When Cd5STe4 in R3m, No. 160 is calculated with DFT (r2SCAN), the calculated direct band gap is 0.678 eV. When ScTaRuFe in P4mm is calculated with SevenNet-l3i5 (machine-learned potential) (remark: without LO-TO splitting), the ω_max(Γ) is 254 cm^-1.